## Ag10SbPS8 [Cm], neutral Cu interstitial, 40-atom cell, from the pure elements
r²SCAN results
formation energy E_f: 1.1 eV

## In3P2Sb [I-4m2, #119], neutral indium monovacancy (VIn) (next to 2 P and 2 Sb), 30-atom cell, from the pure elements
PBE+D3(BJ) results
remark: doubtful: it includes the strain energy of another functional's geometry
formation energy E_f: 1.9 eV

## Sn3Ge3N8 [R3, #146], neutral interstitial oxygen (O_i), 28-atom cell, from the pure elements
GGA-PBEsol results
formation energy E_f: -0.7 eV

## HfSTe, neutral Hf vacancy in a sheet, 36-atom cell, from the pure elements
GGA-PBE results
remark: doubtful: it includes the strain energy of another functional's geometry
formation energy E_f: 4.0 eV

## HfNbCN [R3m, #160], neutral nitrogen monovacancy (VN), 28-atom cell, from the pure elements
GGA-PBE results
remark: doubtful: it includes the strain energy of another functional's geometry
formation energy E_f: 2.4 eV

## CdSn5S6 [Pm, #6], neutral tin monovacancy (VSn) (site 4 of 5), 24-atom cell, from the pure elements
LDA results
remark: doubtful: it includes the strain energy of another functional's geometry
formation energy E_f: 1.9 eV

## Ti2SeS [Imm2, #44], neutral sulfur monovacancy (VS), 32-atom cell, from the pure elements
rev-vdW-DF2 results
remark: doubtful: it includes the strain energy of another functional's geometry
formation energy E_f: 5.0 eV

## Bi2O2Se [I4/mmm, #139], neutral interstitial copper (Cu_i), 25-atom cell, from the pure elements
GGA-PBE results
formation energy E_f: 1.5 eV

## Sb2Se2Te, neutral selenium monovacancy (VSe) (3-fold site) in a sheet, under +1.5% of biaxial strain in its plane, 35-atom cell, from the pure elements
GGA-PBE results
formation energy E_f: 1.4 eV

## InGaAl2O6 [Cm, #8], neutral indium-on-aluminum antisite (InAl) (site 1 of 2), 30-atom cell, from the pure elements
MACE-MPA-0 (machine-learned potential) results
formation energy E_f: 4.3 eV

## InGaAl2N4 [Pm, #6], neutral aluminum-on-indium antisite (AlIn), 32-atom cell, from the pure elements
PET-OMAD-S (machine-learned potential) results
formation energy E_f: -3.2 eV

## CaPbF4 [R-3m, #166], neutral fluorine monovacancy (VF) (next to 1 Ca, 6 F and 3 Pb), under -1% of biaxial strain in the (0001) plane ({111} on the underlying cubic axes), 24-atom cell, from the pure elements
GGA-PBE results
formation energy E_f: 5.3 eV